DFT results

We ran r²SCAN+U+rVV10 on Ag1 Br8 K3 Mn2 (space group P-3m1) and found that its theoretical minimum direct band gap is 2.98 eV.
We ran HSE06 hybrid DFT on K3 Pu1 S6 Y2 (space group C2/m) and found that its theoretical minimum direct band gap is 2.79 eV.
When C₇H₁₀B₂O₅ (space group P-1) is calculated with HSE06 hybrid DFT, the theoretical minimum direct band gap is 4.63 eV and the bandgap calculated with spin–orbit coupling (SOC) is 4.61 eV.
We ran HSE06 hybrid DFT on C₁₁H₉Cl₂N₃O (space group P-1) and found that its theoretical minimum direct band gap is 4.44 eV and its bandgap calculated with spin–orbit coupling (SOC) is 4.41 eV.
We ran HSE06 hybrid DFT on rocksalt MnTe (space group Fm-3m) and found that its theoretical minimum direct band gap is 1.86 eV and its bandgap calculated with spin–orbit coupling (SOC) is 0.79 eV. When MnTe (NiAs type, P63/mmc) is measured, the smallest direct gap is 1.3 eV (approximate) and the band gap is 1.27 eV.
We ran HSE06 hybrid DFT on B4 Dy1 Fe3 O12 (space group P3₁21) (remark: 4f levels left out) and found that its theoretical minimum direct band gap is 3.77 eV.
When FeH2P2O7 (space group C2/c) is calculated with HSE06 hybrid DFT, the theoretical minimum direct band gap is 4.33 eV.
We ran HSE06 hybrid DFT on Pa2TeCl8 (space group C2/m) and found that its theoretical minimum direct band gap is 2.06 eV, its bandgap calculated with spin–orbit coupling (SOC) is 1.66 eV and its theoretical lowest direct bandgap including spin-orbit interaction is 1.68 eV.
When I1 Se1 Sr1 Tl1 (space group R3m) is calculated with r²SCAN+rVV10, the theoretical minimum direct band gap is 2.85 eV and the bandgap calculated with spin–orbit coupling (SOC) is 2.51 eV.
We ran HSE06 hybrid DFT on Ca3Mn2Cu2P4 (space group P-3m1) and found that its theoretical minimum direct band gap is 0.48 eV.
When Ag1 Cs2 O4 Pt1 (space group Amm2) is calculated with HSE06 hybrid DFT, the theoretical minimum direct band gap is 1.41 eV.
When K2 N4 P1 Ta1 (space group I-4) is calculated with HSE06 hybrid DFT, the theoretical minimum direct band gap is 4.09 eV, the bandgap calculated with spin–orbit coupling (SOC) is 4.08 eV and the theoretical lowest direct bandgap including spin-orbit interaction is 4.08 eV.
We ran r2SCAN meta-GGA on F7 Na3 Ti1 (space group Cm) and found that its theoretical minimum direct band gap is 4.50 eV.
When C₅H₁₂ClGaO (space group P2₁/c) is calculated with HSE06 hybrid DFT, the theoretical minimum direct band gap is 6.32 eV and the bandgap calculated with spin–orbit coupling (SOC) is 6.32 eV.
We ran HSE06 hybrid DFT on Cu1 Lu1 S2 (space group P3m1) and found that its theoretical minimum direct band gap is 3.14 eV and its bandgap calculated with spin–orbit coupling (SOC) is 2.40 eV.
We ran r²SCAN+rVV10 on La1 Rb2 S4 Y1 (space group P2/m) and found that its theoretical minimum direct band gap is 2.73 eV.